Calculations on holes in X2-lutetium monosilicate (C2/c) with r²SCAN + SOC yield a Seebeck coefficient at 300 K (doping 1e+18 per cm³) of 741 μV/K, a Seebeck coefficient at 300 K (doping 1e+19 per cm³) of 542 μV/K, a Seebeck coefficient at 300 K (doping 1e+20 per cm³) of 343 μV/K and a Seebeck coefficient at 300 K (doping 1e+21 per cm³) of 134 μV/K.

With r2SCAN meta-GGA, we obtain for CaZr(AsO4)2 (I-4m2) (absolute temperature 600 K) a lattice thermal conductivity within one 100 nm grain (a) of 3.1 W/(m K), a lattice thermal conductivity within one 100 nm grain (b) of 3.1 W/(m K) and a lattice thermal conductivity within one 100 nm grain (c) of 4.8 W/(m K).

Calculations on holes in Ag2CdO4 (I4_1/amd) with r²SCAN + SOC (remark: The undoped crystal's own electrons and holes change the coefficient by 10 μV/K or more up to 10¹⁸ per cm³ at 600 K and up to 10²⁰ at 900 K, and the second set's often at heavier doping and lower temperature too. Those values, of which some even have their sign reversed, hang on the gap, and on giving electrons and holes the same relaxation time. r2SCAN usually makes a gap too narrow. HSE06 gives these bands a gap of 1.99 eV) yield a Seebeck coefficient at 300 K (doping 1e+18 per cm³) of 753 μV/K, a Seebeck coefficient at 300 K (doping 1e+19 per cm³) of 555 μV/K, a Seebeck coefficient at 300 K (doping 1e+20 per cm³) of 358 μV/K and a Seebeck coefficient at 300 K (doping 1e+21 per cm³) of 172 μV/K.

With HSE06 + SOC, we obtain for holes in Sr2TaN3 (C2/c) a Seebeck coefficient at 300 K (doping 1e+18 per cm³) of 664 μV/K, a Seebeck coefficient at 300 K (doping 1e+19 per cm³) of 466 μV/K, a Seebeck coefficient at 300 K (doping 1e+20 per cm³) of 275 μV/K and a Seebeck coefficient at 300 K (doping 1e+21 per cm³) of 104 μV/K.

Calculations on PbAl(OH)2F3 (P-1) (at 300 K) with r²SCAN+rVV10 yield a frequency below which heat is carried (50%) of 35 cm-1 and a frequency below which heat is carried (90%) of 190 cm-1.

With r²SCAN+rVV10, we obtain for Rb2CuVS4 (Fddd) (absolute temperature 300 K) a lattice thermal conductivity (a) of 2.3 W/(m K), a lattice thermal conductivity (b) of 0.85 W/(m K) and a lattice thermal conductivity (c) of 0.53 W/(m K).

With r2SCAN meta-GGA, we obtain for Y3ScO6 (Cmc2_1) an isochoric specific heat at 298 K of 0.487 J/(g K).

Calculations on defect chalcopyrite cadmium gallium telluride with r²SCAN+rVV10 and r²SCAN yield a largest longitudinal e of 0.12 C/m², a largest longitudinal d of 2.4 pC/N, a largest shear d of 5.2 pC/N, a size of hydrostatic d of 0.0 pC/N, a largest longitudinal g of 23.7 mV m/N and a largest thickness coupling k2 of 0.2 %.

Calculations on CaCTeO5 (Pbca) with r2SCAN meta-GGA yield an energy above hull of 0.0 meV/atom, a cohesive energy of 5.20 eV/atom, a density of 4.20 g/cm³ and a formation energy with spin-orbit coupling of -1.926 eV/atom. Measurements on it find a density of 4.171 g/cm³ (mroseite, X-ray density).

Calculations on NdBO3 (P-1) (at 300 K) with r2SCAN meta-GGA yield a cubic forces at classical thermal displacements percent of harmonic of 13, a four phonon percent of heat carrying phonons scattering of 15 and a tunnelling percent of conductivity of 13.

Calculations on rock-salt lead monotelluride (Fm-3m) with r²SCAN+rVV10 and r²SCAN yield a strongest Raman line efficiency of 0 ×10⁻⁹ per cm per sr, a total Raman efficiency of 0 ×10⁻⁹ per cm per sr and a mean electronic permittivity of 23.48. Measurements on it find an electronic permittivity of 32.8 (low temperature).

With r2SCAN meta-GGA, we obtain for Y2ZnO4 (C2/m) a static permittivity of 16.0.